Simulation summary

## α-As2Te3, Au in an interstitial position (Au_{i})
r²SCAN+rVV10 results
remark: this charge state isn't settled
QTAIM charge of the Au atom with the defect in the +1 charge state: -0.28 e
QTAIM charge of the Au atom with the defect in the -1 charge state: -0.32 e